Compound  Space group  System  Theory  Minimum optical phonon frequency ω_min at the Γ point (imaginary modes negative) [1/cm]
Ca₂Rh₃In  R3̄m, No. 166  -  hybrid DFT (HSE06)  70.60
InB₂AlN₄  I4̄, No. 82  -  hybrid DFT (HSE06)  260.2
hexagonal close-packed Ti  -  [112̄0] axis strained uniaxially by -0.5%  hybrid DFT (HSE06)  63.44
Ga₂Al₃PN₄  R3m, No. 160  -  SevenNet-0 (machine-learned potential)  78.37
Rb₄AuBr₃  Cmmm, No. 65  -  MACE-MPA-0 (machine-learned potential)  29.75
Ga₈TeSe₇  P3m1, No. 156  [112̄0] axis strained uniaxially by +0.75%  r²SCAN+D3(BJ)  11.81
Nb3S5Te  Cm  -  rVV10  107.6
Al₅As₂Sb₃  R3m, No. 160  -  MACE-MPA-0 (machine-learned potential)  38.56